formula & space group & case & method & calculated lowest direct band-gap energy E$_{dir}$ [eV] \\
\hline
ordered Ga$_{0.5}$Al$_{0.5}$N & Pca2$_1$, orthorhombic & (100) surface plane, 10.9 Å thin film & HSE06@PBE & 3.515 \\